Computed values

Task: estimate the r²SCAN+rVV10 with PBEsol's Born charges and ε∞ result for the perovskite phase of SrZrO3 (biaxially strained (001) film, ε = +3%, Pnma structure, apc ≤ bpc, single domain, clamped (constant strain), T = 0 K) (remark: not checked against measurements).
Answer: permittivity between fields of ±1 MV/cm (normal to the film) 30.9, polarization induced by 1 MV/cm (normal to the film) 2.65 μC/cm² and energy density stored at 1 MV/cm (normal to the film) 1.33 J/cm³

Task: estimate the LDA result for the 4-formula-unit SrTiO3 perovskite supercell with 1 Ba substituted for Sr (stress-free, space group Pmm2, pseudocubic axes a ≤ b ≤ c, single domain at 0 K and fixed strain) (remark: the same calculation in r2SCAN+rVV10 missed its lab check; a lower form of the perovskite cell exists; the cell is polar, so this may be a frozen ferroelectric's response; its symmetry isn't settled; omits the quantum motion that keeps real SrTiO3 non-polar).
Answer: permittivity between fields of ±1 MV/cm (along a) 229, polarization induced by 1 MV/cm (along a) 20.16 μC/cm² and energy density stored at 1 MV/cm (along a) 5.59 J/cm³

Q: What does r²SCAN+rVV10 with PBEsol's Born charges and ε∞ give for the rutile phase of TiO2 ((001) film at 50% of the full misfit strain on WO2, space group I-4, ideal rutile axes with a ≤ b, single domain, T = 0 K, constant strain) (remark: this method missed its lab check; undoped rutile TiO2 comes out much too soft)?
A: The permittivity between fields of ±1 MV/cm (normal to the film) is 187, the polarization induced by 1 MV/cm (normal to the film) is 16.47 μC/cm² and the energy density stored at 1 MV/cm (normal to the film) is 8.40 J/cm³.

Task: estimate the r²SCAN+rVV10 with PBEsol's Born charges and ε∞ result for a rutile cell of 8 TiO2 formula units with 2 Ti replaced with Al and 1 O atom removed (most energetically favorable configuration examined, (001) film with -1% biaxial misfit strain, symmetry Cm, ideal rutile parent-cell axes a ≤ b, constant-strain monodomain response at 0 K) (remark: this method missed its lab check; undoped rutile TiO2 comes out much too soft).
Answer: permittivity between fields of ±1 MV/cm (normal to the film) 63.8, polarization induced by 1 MV/cm (normal to the film, in the stiffer sense) 5.34 μC/cm² and energy density stored at 1 MV/cm (normal to the film, in the stiffer sense) 2.59 J/cm³

Task: estimate the r²SCAN+rVV10 with PBEsol's Born charges and ε∞ result for Ruddlesden-Popper Sr4Ti3O10 ((001) film clamped to the lattice of SrMoO3, space group Aea2, the ideal Ruddlesden-Popper cell's axes a ≤ b, single domain at 0 K and fixed strain) (remark: this method missed its lab check; the cell is polar, so this may be a frozen ferroelectric's response; its symmetry isn't settled).
Answer: permittivity between fields of ±1 MV/cm (normal to the film) 30.2, polarization induced by 1 MV/cm (normal to the film) 2.59 μC/cm² and energy density stored at 1 MV/cm (normal to the film) 1.29 J/cm³

Q: What does GGA-PBEsol give for Al/Ta-substituted SrTiO3 in the perovskite structure (1 Ti-site Al and 1 Ti-site Ta per 4 f.u.) (lowest arrangement found, stress-free, space group P4/m, pseudocubic axes a ≤ b ≤ c, single domain at 0 K and fixed strain) (remark: the same calculation in r2SCAN+rVV10 missed its lab check; omits the quantum motion that keeps real SrTiO3 non-polar)?
A: The permittivity between fields of ±1 MV/cm (along c) is 109, the polarization induced by 1 MV/cm (along c) is 9.60 μC/cm² and the energy density stored at 1 MV/cm (along c) is 3.41 J/cm³.

Task: estimate the r²SCAN+rVV10 with PBEsol's Born charges and ε∞ result for the 8-formula-unit SrTiO3 perovskite supercell with 6 Ba substituted for Sr (one quasi-random cell, stress-free, space group Cm, pseudocubic axes a ≤ b ≤ c, single domain at 0 K and fixed strain) (remark: this method missed its lab check; seems to include a switch that may be irreversible; the cell is polar, so this may be a frozen ferroelectric's response; omits the quantum motion that keeps real SrTiO3 non-polar).
Answer: permittivity between fields of ±1 MV/cm (along a) 270, polarization induced by 1 MV/cm (along a, in the stiffer sense) 5.30 μC/cm², energy density stored at 1 MV/cm (along a, in the stiffer sense) 2.49 J/cm³, polarization induced by 1 MV/cm (along a, in the softer sense) 42.37 μC/cm² and energy density stored at 1 MV/cm (along a, in the softer sense) 4.38 J/cm³

Task: estimate the LDA result for perovskite SrTiO3 with 3 Ba for Sr in 4 formula units (lowest arrangement found, (001) film at +3% biaxial strain, space group Pmm2, pseudocubic axes a ≤ b, single domain at 0 K and fixed strain) (remark: the same calculation in r2SCAN+rVV10 missed its lab check; for one orientation of the dopants; the cell is polar, so this may be a frozen ferroelectric's response; omits the quantum motion that keeps real SrTiO3 non-polar).
Answer: permittivity between fields of ±1 MV/cm (normal to the film) 63.0, polarization induced by 1 MV/cm (normal to the film) 5.49 μC/cm² and energy density stored at 1 MV/cm (normal to the film) 2.71 J/cm³

Task: estimate the r²SCAN+rVV10 with PBEsol's Born charges and ε∞ result for a rutile cell of 16 TiO2 formula units with 2 Ti replaced with Al and 1 O atom removed (lowest arrangement found, (110) film strained 50% of the way to the lattice of MoO2, space group Cm, the ideal rutile cell's axes a ≤ b, single domain at 0 K and fixed strain) (remark: this method missed its lab check; the rutile cell can't hold a distortion that may lower it; for one orientation of the dopants; the cell is polar, so this may be a frozen ferroelectric's response; undoped rutile TiO2 comes out much too soft).
Answer: permittivity between fields of ±1 MV/cm (normal to the film) 59.0, polarization induced by 1 MV/cm (normal to the film, in the stiffer sense) 5.11 μC/cm² and energy density stored at 1 MV/cm (normal to the film, in the stiffer sense) 2.50 J/cm³

Task: estimate the LDA result for anatase TiO2 ((001) film strained 50% of the way to the lattice of LaNiO3, space group I41/amd, the ideal anatase cell's axes a ≤ b, single domain at 0 K and fixed strain) (remark: the same calculation in r2SCAN+rVV10 missed its lab check).
Answer: permittivity between fields of ±1 MV/cm (normal to the film) 27.3, polarization induced by 1 MV/cm (normal to the film) 2.33 μC/cm² and energy density stored at 1 MV/cm (normal to the film) 1.16 J/cm³

Q: What does GGA-PBEsol give for rutile-structured TiO2 with 4 gallium substituted for titanium and 2 missing oxygen atoms per 8 formula units (lowest-energy arrangement identified, unstressed, P1, a ≤ b in the ideal rutile setting, single-domain constant-strain response at 0 K) (remark: the same calculation in r2SCAN+rVV10 missed its lab check; the rutile cell is probably only metastable; undoped rutile TiO2 comes out much too soft)?
A: The permittivity between fields of ±1 MV/cm (along a) is 32.3, the polarization induced by 1 MV/cm (along a, in the stiffer sense) is 2.67 μC/cm², the energy density stored at 1 MV/cm (along a, in the stiffer sense) is 1.32 J/cm³, the polarization induced by 1 MV/cm (along a, in the softer sense) is 2.87 μC/cm² and the energy density stored at 1 MV/cm (along a, in the softer sense) is 1.46 J/cm³.

Task: estimate the GGA-PBEsol result for a rutile cell of 16 TiO2 formula units with 2 Ti replaced with Al and 1 O atom removed (most energetically favorable configuration examined, (110) film with +1% biaxial misfit strain, symmetry Cm, ideal rutile parent-cell axes a ≤ b, constant-strain monodomain response at 0 K) (remark: the same calculation in r2SCAN+rVV10 missed its lab check; the rutile cell can't hold a distortion that may lower it; for one orientation of the dopants; the cell is polar, so this may be a frozen ferroelectric's response; undoped rutile TiO2 comes out much too soft).
Answer: permittivity between fields of ±1 MV/cm (normal to the film) 70.8, polarization induced by 1 MV/cm (normal to the film, in the stiffer sense) 6.14 μC/cm² and energy density stored at 1 MV/cm (normal to the film, in the stiffer sense) 3.04 J/cm³